Crystal	Symmetry	System	Theory	Remark	Surface energy γ [J m-2]
Sb<sub>2</sub>SeBr<sub>4</sub> (1 0 1)	P1, triclinic	-	r2SCAN+rVV10	-	0.17
Rh8CdZn7Sb8	Fm-3m	(110) surface	r2SCAN+rVV10	-	1.17
AlIr2O6	Pbcn	(131) surface	DFT (r2SCAN)	-	1.71
Eu<sub>3</sub>GaO (2 1 1)	Pm-3m, cubic	-	DFT (r2SCAN)	-	0.79
Li2ZnSnSe2S2	P21	(10-1) surface	DFT (r2SCAN)	-	0.28
Ta<sub>3</sub>MoNi<sub>2</sub> (1 1 3)	Fmm2, orthorhombic	non-spin-polarized	DFT (r2SCAN)	-	2.79
K<sub>3</sub>SbO (0 0 1)	P-1, triclinic	-	r2SCAN+rVV10	-	0.25
YCu<sub>2</sub>ScS<sub>4</sub> (2 1 1)	P2/m, monoclinic	-	DFT (r2SCAN)	-	0.53
NbWB (1 5 0)	Cmcm, orthorhombic	-	DFT (r2SCAN)	-	3.43
InAlO<sub>3</sub> (10-14)	R3c, rhombohedral	-	DFT (r2SCAN)	may be polar	1.79
Ca11Al14O32	C2	(20-1) surface	DFT (r2SCAN)	may be polar	1.30
β-NaFeO2-type LGSe (1 2 0)	-	-	DFT (r2SCAN)	-	0.43
Re<sub>25</sub>Ge<sub>4</sub> (2 1 1)	I-43m, cubic	-	DFT (r2SCAN)	-	2.87
W<sub>2</sub>TeSe<sub>3</sub> (01-18)	R3m, rhombohedral	-	r2SCAN+rVV10	may be polar	0.60
Sc<sub>4</sub>Co<sub>7</sub>Ge (01-12)	P-3m1, trigonal	-	DFT (r2SCAN)	-	1.80
PdPt<sub>2</sub>Ag<sub>12</sub>Au<sub>21</sub> (1 0 0)	Pmmm, orthorhombic	-	RPBE	-	0.73